Calculations on the magnesium interstitial in zinc-blende indium monophosphide (defect charge +2, carrier-phonon scattering not included) with PBEsol (partly with r²SCAN force constants) + T-matrix and Boltzmann transport (remark: the same calculation in r2SCAN missed its lab check on dopants that give free carriers; the defect's scattering is probably a little low) yield a defect concentration giving ΔκL/κL,0 = −10% at 300 K of 6.6e+18 per cm³ and a defect concentration giving ΔκL/κL,0 = −50% at 300 K of 1e+20 per cm³. With HSE06 (partly with r²SCAN force constants) + T-matrix and Boltzmann transport, we obtain for a zirconium-on-zinc substitution in IGZO (space group R3m) (ordered cell, q = +2, no phonon-electron scattering, isotropic average) (remark: the same calculation in r2SCAN missed its lab check on dopants that give free carriers; the defect's scattering is probably a little low; the real, disordered material conducts heat much less well) a defect concentration giving ΔκL/κL,0 = −10% at 300 K of 7.9e+19 per cm³. Calculations on Y on B's site in BN (space group F-43m) (neutral) with r²SCAN + T-matrix and Boltzmann transport (remark: this method missed its lab check) yield a defect concentration giving ΔκL/κL,0 = −10% at 300 K of 2.5e+18 per cm³ and a defect concentration giving ΔκL/κL,0 = −50% at 300 K of 4.1e+19 per cm³. With HSE06 (partly with r²SCAN force constants) + T-matrix and Boltzmann transport, we obtain for a beryllium-on-aluminum substitution in α-aluminium oxide (space group R-3c) (off-site Be, q = -1, direction-averaged, carrier scattering not included) (remark: the same calculation in r2SCAN missed its lab check on dopants that give free carriers; the defect's scattering is probably a little low) a defect concentration giving ΔκL/κL,0 = −10% at 300 K of 7.5e+19 per cm³. With HSE06 (partly with r²SCAN force constants) + T-matrix and Boltzmann transport, we obtain for Rh on Si's site in 3C-SiC (space group F-43m) (charge +1, no free-carrier scattering) (remark: the same calculation in r2SCAN missed its lab check on dopants that give free carriers; the defect's scattering is probably a little low; may not be converged in the phonon mesh; from a small supercell, whose images affect the defect strongly) a defect concentration giving ΔκL/κL,0 = −10% at 300 K of 1.9e+18 per cm³ and a defect concentration giving ΔκL/κL,0 = −50% at 300 K of 5.6e+19 per cm³. With HSE06 (partly with r²SCAN force constants) + T-matrix and Boltzmann transport, we obtain for Si on Sb's site in AlSb (space group F-43m) (charge -1, no free-carrier scattering) (remark: the same calculation in r2SCAN missed its lab check on dopants that give free carriers; the defect's scattering is probably a little low) a defect concentration giving ΔκL/κL,0 = −10% at 300 K of 4.7e+18 per cm³ and a defect concentration giving ΔκL/κL,0 = −50% at 300 K of 1e+20 per cm³. Calculations on interstitial Mo in C (space group Fd-3m) (neutral) with PBEsol (partly with r²SCAN force constants) + T-matrix and Boltzmann transport (remark: the same calculation in r2SCAN missed its lab check; from a small supercell, whose images affect the defect strongly) yield a defect concentration giving ΔκL/κL,0 = −10% at 300 K of 8.9e+17 per cm³ and a defect concentration giving ΔκL/κL,0 = −50% at 300 K of 1.3e+19 per cm³. Calculations on a vacancy on the As sublattice of zinc-blende gallium monoarsenide (space group F-43m) (defect charge +1, carrier-phonon scattering not included) with PBEsol (partly with r²SCAN force constants) + T-matrix and Boltzmann transport (remark: the same calculation in r2SCAN missed its lab check on dopants that give free carriers; the defect's scattering is probably a little low; a lower structure may have been missed; this charge state may not be the stable one) yield a defect concentration giving ΔκL/κL,0 = −10% at 300 K of 2.3e+18 per cm³ and a defect concentration giving ΔκL/κL,0 = −50% at 300 K of 4.4e+19 per cm³. Calculations on a calcium-on-silicon substitution in zinc-blende Ge0.5Si0.5 (space group F-43m) (ordered structure, charge state -2, off-center Ca, free-carrier scattering neglected) with PBEsol (partly with r²SCAN force constants) + T-matrix and Boltzmann transport (remark: the same calculation in r2SCAN missed its lab check on dopants that give free carriers; from a small supercell, whose images affect the defect strongly; the real, disordered material conducts heat much less well; rough, as an atom is too loosely held to be harmonic) yield a defect concentration giving ΔκL/κL,0 = −10% at 300 K of 1e+18 per cm³ and a defect concentration giving ΔκL/κL,0 = −50% at 300 K of 2e+19 per cm³. Calculations on a vacancy on O's site in α-Ga2O3 (space group R-3c) (charge +2, no free-carrier scattering, averaged over directions) with r²SCAN + T-matrix and Boltzmann transport (remark: this method missed its lab check on dopants that give free carriers; the defect's scattering is probably a little low; the change in the bonds probably reaches beyond the atoms calculated; a lower structure may have been missed; this charge state may not be the stable one) yield a defect concentration giving ΔκL/κL,0 = −10% at 300 K of 6.4e+19 per cm³ and a defect concentration giving ΔκL/κL,0 = −50% at 300 K of 9.2e+20 per cm³. With PBEsol (partly with r²SCAN force constants) + T-matrix and Boltzmann transport, we obtain for the boron interstitial in bixbyite indium sesquioxide (defect charge +3, carrier-phonon scattering not included) (remark: the same calculation in r2SCAN missed its lab check on dopants that give free carriers; the defect's scattering is probably a little low) a defect concentration giving ΔκL/κL,0 = −10% at 300 K of 2.2e+19 per cm³ and a defect concentration giving ΔκL/κL,0 = −50% at 300 K of 4e+20 per cm³. Calculations on a phosphorus-on-oxygen substitution in bromellite (beryllium monoxide) (neutral defect, S = 1/2, directionally averaged) with PBEsol (partly with r²SCAN force constants) + T-matrix and Boltzmann transport (remark: the same calculation in r2SCAN missed its lab check; leaves out scattering by the defect's spin or reorientation; the change in the bonds probably reaches beyond the atoms calculated; from a small supercell, whose images affect the defect strongly; rough, as an atom is too loosely held to be harmonic) yield a defect concentration giving ΔκL/κL,0 = −10% at 300 K of 4e+18 per cm³ and a defect concentration giving ΔκL/κL,0 = −50% at 300 K of 4.6e+19 per cm³. With PBEsol (partly with r²SCAN force constants) + T-matrix and Boltzmann transport, we obtain for a hafnium-on-tin substitution in cassiterite (tin(IV) oxide) (direction-averaged value for charge-neutral defects) (remark: the same calculation in r2SCAN missed its lab check) a defect concentration giving ΔκL/κL,0 = −10% at 300 K of 4.7e+19 per cm³ and a defect concentration giving ΔκL/κL,0 = −50% at 300 K of 8.7e+20 per cm³. Calculations on the lithium interstitial in wurtzite gallium mononitride (q = +1, w/o free-carrier scattering, directional avg.) with PBEsol (partly with r²SCAN force constants) + T-matrix and Boltzmann transport (remark: the same calculation in r2SCAN missed its lab check on dopants that give free carriers; the defect's scattering is probably a little low) yield a defect concentration giving ΔκL/κL,0 = −10% at 300 K of 1.5e+19 per cm³ and a defect concentration giving ΔκL/κL,0 = −50% at 300 K of 3.4e+20 per cm³. With r²SCAN + T-matrix and Boltzmann transport, we obtain for a ruthenium-on-boron substitution in cubic boron monophosphide (defect charge +1, carrier-phonon scattering not included) (remark: this method missed its lab check on dopants that give free carriers) a defect concentration giving ΔκL/κL,0 = −10% at 300 K of 1e+18 per cm³ and a defect concentration giving ΔκL/κL,0 = −50% at 300 K of 3e+19 per cm³.